{"formula": "GaGeSe4", "sg": "I-42m", "xc": "r²SCAN+rVV10", "total magnetic moment per atom [μB/atom]": 0.00}
{"formula": "Nb3Sc6C8", "sg": "P-31m", "xc": "LDA", "ρ [g/cc]": 5.15, "E_hull (compound itself excluded from the hull) [meV atom⁻¹]": 30, "D(E_F) [per eV per atom]": 0.34}
{"formula": "La2CdP4", "sg": "P21", "xc": "r²SCAN", "calculated minimum vertical gap between the valence and conduction bands [eV]": 0.57}
{"formula": "KPd2Ge", "sg": "P63/mmc", "xc": "r²SCAN", "ρ [g/cc]": 5.66, "E_hull (compound itself excluded from the hull) [meV atom⁻¹]": 32, "crystal binding energy relative to isolated atoms [eV/atom]": 3.59, "D(E_F) [per eV per atom]": 0.36}
{"formula": "HfGd2SrO6", "sg": "Cmc21", "xc": "HSE06", "calculated minimum vertical gap between the valence and conduction bands [eV]": 4.83, "calculated band-gap energy (incl. SOC) [eV]": 4.78}
{"formula": "RhCoBeO4", "sg": "Pnma", "xc": "r²SCAN+U", "total magnetic moment per atom [μB/atom]": 0.29}
{"formula": "LuAlTeS2", "sg": "P-3m1", "xc": "HSE06+D3", "total magnetic moment per atom [μB/atom]": 0.00}
{"formula": "Ti3Mn2O8", "sg": "P4332", "xc": "HSE06", "total magnetic moment per atom [μB/atom]": 0.00}
{"formula": "U2MnN4", "sg": "I4/mmm", "case": "neutral V_N", "xc": "r²SCAN", "vacancy-induced change in total magnetic moment [μB]": 0.00}
{"formula": "NbZr2ScC2N2", "sg": "R-3m", "xc": "r²SCAN", "calculated band gap E_g [eV]": 0.00}
{"formula": "MgPtGa", "sg": "F-43m", "case": "(111) surface", "xc": "r²SCAN", "surface energy per unit area [J m-2]": 0.91}
{"formula": "WV13Ta6S38", "sg": "P-3", "xc": "r²SCAN", "ρ [g/cc]": 4.69, "E_hull (compound itself excluded from the hull) [meV atom⁻¹]": 30, "crystal binding energy relative to isolated atoms [eV/atom]": 5.05, "D(E_F) [per eV per atom]": 0.24}